Calculated properties

Task: estimate the r2SCAN+rVV10 result for one K atom on a substrate-free 1H-MoTe2 single layer with an isolated Te vacancy in the upper atomic plane of Te (where the adatom comes to rest after approaching the upper face).
Answer: electrons lost by K according to Bader charge analysis 0.84 e, Hirshfeld spin population of K, N↑ − N↓ 0.01 μB, total spin magnetic moment 1 μB, shortest potassium–tellurium distance 3.67 Å and shortest potassium–molybdenum distance 3.78 Å